compound  case  method  remark  result
an extra Al atom in amorphous Sc2O3  charge +1, Fermi level at mid-gap, mean over cells' lowest sites  DD-PBE0 on r2SCAN geometries  not checked against measurements; a learned potential made the glass; charge or spin leaves the guest in some cells; an electronic state is unsure; the glass settled further in some cells; this method may prefer other sites  solution energy relative to an isolated Al atom -4.46 eV
normal Zn-O bond near the interface of a-SiO₂ on a-InGaZnO₄  0.6 Å into the amorphous SiO2 from interface 1, total charge 0, reaction: Zn-O + HF → Zn-F + H-O  RPBE  one path at one site in one model; not checked against measurements  energy difference between final and initial states, E_f − Ei 1.58 eV